Computed values

1. ZrO2:Sr (3.12 cat%) in the monoclinic P21/c phase with compensating V_O on 1.56% of sites, in-plane cell vectors of the polar phase's (001) plane scaled by -1% biaxial strain, own orientation of lowest energy, one special quasi-random Zr31SrO63 cell: DFT-LDA (remark: not checked against measurements) minimum pseudocubic lattice parameter 4.971 Å, intermediate edge length of the pseudocubic cell 5.170 Å, length of the longest pseudocubic cell edge 5.288 Å
2. tetragonal (P42/nmc) HfO2 with Al on 6.25% of the cation sites and compensating vacancies on 1.56% of the O sites, clamped to the polar phase's (001) plane at +1% biaxial strain, in its own lowest orientation, one quasi-random Hf30Al2O63 cell: DFT (PBEsol) (remark: not checked against measurements; the tetragonal cell is distorted, and is tetragonal only on average) minimum pseudocubic lattice parameter 5.023 Å, intermediate edge length of the pseudocubic cell 5.048 Å, length of the longest pseudocubic cell edge 5.271 Å
3. Pbcn-phase HfO2 with Ti substituting 3.12% of the cations, stress-free, Hf31TiO64 SQS supercell, one configuration: DFT (PBEsol) (remark: not checked against measurements) minimum pseudocubic lattice parameter 4.895 Å, intermediate edge length of the pseudocubic cell 5.189 Å, length of the longest pseudocubic cell edge 5.708 Å
4. non-polar orthorhombic (Pbcn) HfO2 with Ta on 12.5% of the cation sites and compensating vacancies on 3.12% of the cation sites, stress-free, one quasi-random Hf27Ta4O64 cell: r2SCAN+rVV10 (remark: not checked against measurements) minimum pseudocubic lattice parameter 4.871 Å, intermediate edge length of the pseudocubic cell 5.195 Å, length of the longest pseudocubic cell edge 5.717 Å
5. monoclinic (P21/c) Hf0.5Zr0.5O2 with La on 6.25% of the cation sites and compensating vacancies on 1.56% of the O sites, clamped to the polar phase's (001) plane at +3% biaxial strain, in its own lowest orientation, one quasi-random Hf15Zr15La2O63 cell: r2SCAN meta-GGA (remark: not checked against measurements) minimum pseudocubic lattice parameter 5.137 Å, intermediate edge length of the pseudocubic cell 5.230 Å, length of the longest pseudocubic cell edge 5.457 Å
6. cerium-doped Hf0.5Zr0.5O2, monoclinic P21/c polymorph, 6.25% cation-site doping, in-plane cell vectors of the polar phase's (111) plane scaled by +1% biaxial strain, own orientation of lowest energy, one special quasi-random Hf15Zr15Ce2O64 cell: r2SCAN meta-GGA (remark: not checked against measurements) minimum pseudocubic lattice parameter 4.976 Å, intermediate edge length of the pseudocubic cell 5.126 Å, length of the longest pseudocubic cell edge 5.332 Å
7. HfO2:La (12.5 cat%) in the monoclinic P21/c phase with compensating V_O on 3.12% of sites, in-plane cell vectors of the polar phase's (001) plane scaled by 0% biaxial strain, own orientation of lowest energy, one special quasi-random Hf28La4O62 cell: DFT-LDA (remark: not checked against measurements) minimum pseudocubic lattice parameter 5.049 Å, intermediate edge length of the pseudocubic cell 5.211 Å, length of the longest pseudocubic cell edge 5.284 Å
8. La-Ta co-doped m-HfO2 (P21/c), 6.25 cat% La and 6.25 cat% Ta, stress-free, Hf28La2Ta2O64 SQS supercell, one configuration: r2SCAN+rVV10 (remark: not checked against measurements) minimum pseudocubic lattice parameter 5.124 Å, intermediate edge length of the pseudocubic cell 5.218 Å, length of the longest pseudocubic cell edge 5.277 Å
9. tetragonal P42/nmc HfO2 with Sn substituting 6.25% of the cations, in-plane cell vectors of the polar phase's (001) plane scaled by -2% biaxial strain, own orientation of lowest energy, one special quasi-random Hf30Sn2O64 cell: r2SCAN meta-GGA (remark: not checked against measurements; the tetragonal cell is distorted, and is tetragonal only on average) minimum pseudocubic lattice parameter 4.927 Å, intermediate edge length of the pseudocubic cell 5.150 Å, length of the longest pseudocubic cell edge 5.281 Å
10. HfO2:Y (12.5 cat%) in the monoclinic P21/c phase with compensating V_O on 3.12% of sites, in-plane cell vectors of the polar phase's (001) plane scaled by 0% biaxial strain, own orientation of lowest energy, one special quasi-random Hf28Y4O62 cell: r2SCAN+rVV10 (remark: not checked against measurements) minimum pseudocubic lattice parameter 5.057 Å, intermediate edge length of the pseudocubic cell 5.244 Å, length of the longest pseudocubic cell edge 5.293 Å
11. Gd:ZrO2 in the antipolar Pbca phase, 6.25 cation% Gd, with compensating V_O on 1.56% of O sites, in-plane cell vectors of the polar phase's (111) plane scaled by -3% biaxial strain, own orientation of lowest energy, one special quasi-random Zr30Gd2O63 cell: r2SCAN+rVV10 (remark: not checked against measurements) minimum pseudocubic lattice parameter 5.016 Å, intermediate edge length of the pseudocubic cell 5.075 Å, length of the longest pseudocubic cell edge 5.218 Å
12. HfO2 in the tetragonal P42/nmc phase, +1% biaxial strain relative to the polar phase's (001) plane, lowest-energy orientation for this phase: DFT (PBEsol) (remark: not checked against measurements) minimum pseudocubic lattice parameter 5.022 Å, intermediate edge length of the pseudocubic cell 5.068 Å, length of the longest pseudocubic cell edge 5.281 Å
13. Hf0.5Zr0.5O2:Sc (12.5 cat%) in the monoclinic P21/c phase with compensating V_O on 3.12% of sites, in-plane cell vectors of the polar phase's (111) plane scaled by +2% biaxial strain, own orientation of lowest energy, one special quasi-random Hf14Zr14Sc4O62 cell: DFT (PBEsol) (remark: not checked against measurements) minimum pseudocubic lattice parameter 4.961 Å, intermediate edge length of the pseudocubic cell 5.104 Å, length of the longest pseudocubic cell edge 5.309 Å
14. polar Pca2₁ phase of HfO2 with 3.12 cat.% Ba and compensating vacancies on 1.56% of O sites, in-plane cell vectors of the polar phase's (001) plane scaled by -1% biaxial strain, own orientation of lowest energy, one special quasi-random Hf31BaO63 cell: r2SCAN+rVV10 (remark: not checked against measurements) minimum pseudocubic lattice parameter 4.969 Å, intermediate edge length of the pseudocubic cell 5.103 Å, length of the longest pseudocubic cell edge 5.200 Å
15. antipolar orthorhombic (Pbca) ZrO2 with Ce on 3.12% of the cation sites, stress-free, one quasi-random Zr31CeO64 cell: DFT (PBEsol) minimum pseudocubic lattice parameter 5.037 Å, intermediate edge length of the pseudocubic cell 5.084 Å, length of the longest pseudocubic cell edge 5.256 Å
16. HfO2:Ca (9.38 cat%) in the monoclinic P21/c phase with compensating V_O on 4.69% of sites, stress-free, Hf29Ca3O61 SQS supercell, one configuration: r2SCAN meta-GGA (remark: not checked against measurements) minimum pseudocubic lattice parameter 5.154 Å, intermediate edge length of the pseudocubic cell 5.202 Å, length of the longest pseudocubic cell edge 5.309 Å
17. cerium-doped ZrO2, monoclinic P21/c polymorph, 12.5% cation-site doping, in-plane cell vectors of the polar phase's (001) plane scaled by 0% biaxial strain, own orientation of lowest energy, one special quasi-random Zr28Ce4O64 cell: r2SCAN+rVV10 (remark: not checked against measurements) minimum pseudocubic lattice parameter 5.112 Å, intermediate edge length of the pseudocubic cell 5.307 Å, length of the longest pseudocubic cell edge 5.318 Å
18. tetragonal (P42/nmc) HfO2 with W on 12.5% of the cation sites and compensating vacancies on 6.25% of the cation sites, stress-free, one quasi-random Hf26W4O64 cell: HSE06 hybrid DFT (remark: not checked against measurements; the tetragonal cell is distorted, and is tetragonal only on average) minimum pseudocubic lattice parameter 5.064 Å, intermediate edge length of the pseudocubic cell 5.113 Å, length of the longest pseudocubic cell edge 5.159 Å
19. tetragonal (P42/nmc) HfO2 with Ti on 9.38% of the cation sites, stress-free, one quasi-random Hf29Ti3O64 cell: HSE06 hybrid DFT (remark: not checked against measurements; the tetragonal cell is distorted, and is tetragonal only on average) minimum pseudocubic lattice parameter 5.039 Å, intermediate edge length of the pseudocubic cell 5.059 Å, length of the longest pseudocubic cell edge 5.231 Å
20. carbon-doped ZrO2, monoclinic P21/c polymorph, 3.12% cation-site doping, stress-free, Zr31CO64 SQS supercell, one configuration: DFT-LDA (remark: not checked against measurements) minimum pseudocubic lattice parameter 5.106 Å, intermediate edge length of the pseudocubic cell 5.158 Å, length of the longest pseudocubic cell edge 5.263 Å
21. polar Pca2₁ phase of ZrO2 with 6.25 cat.% Al and compensating vacancies on 1.56% of O sites, in-plane cell vectors of the polar phase's (111) plane scaled by 0% biaxial strain, own orientation of lowest energy, one special quasi-random Zr30Al2O63 cell: r2SCAN+rVV10 (remark: not checked against measurements) minimum pseudocubic lattice parameter 5.045 Å, intermediate edge length of the pseudocubic cell 5.059 Å, length of the longest pseudocubic cell edge 5.264 Å
22. monoclinic (P21/c) ZrO2 with In on 3.12% of the cation sites and Ta on 3.12% of the cation sites, stress-free, one quasi-random Zr30InTaO64 cell: DFT-LDA (remark: not checked against measurements) minimum pseudocubic lattice parameter 5.081 Å, intermediate edge length of the pseudocubic cell 5.179 Å, length of the longest pseudocubic cell edge 5.237 Å
23. Sm:Hf0.5Zr0.5O2 in the antipolar Pbca phase, 12.5 cation% Sm, with compensating V_O on 3.12% of O sites, stress-free, Hf14Zr14Sm4O62 SQS supercell, one configuration: DFT (PBEsol) (remark: not checked against measurements) minimum pseudocubic lattice parameter 5.073 Å, intermediate edge length of the pseudocubic cell 5.134 Å, length of the longest pseudocubic cell edge 5.264 Å
24. B:HfO2 in the antipolar Pbca phase, 12.5 cation% B, with compensating V_O on 3.12% of O sites, stress-free, Hf28B4O62 SQS supercell, one configuration: DFT (PBEsol) (remark: not checked against measurements) minimum pseudocubic lattice parameter 5.004 Å, intermediate edge length of the pseudocubic cell 5.067 Å, length of the longest pseudocubic cell edge 5.187 Å